compound	case	functional	remark	energy of the transition state with respect to the separated reactants [eV]	barrier height measured from the adsorbed state [eV]
a-SiO<sub>2</sub> (4.1 OH/nm²)	reaction [CH2O3S]H* + RuO4 → [CH2O3S]ORuO2(OH)* at a full inhibitor layer of methanesulfonic acid (bound by MeSO3H + OH* → CH3SO3* + H2O; 3.4 per nm²), 1.45 nm² surface unit cell	optB88-vdW//r2SCAN+rVV10	not checked against measurements; an unconfirmed saddle; one patch of a glass that a learned potential made; the slab has a lower form	0.87	1.46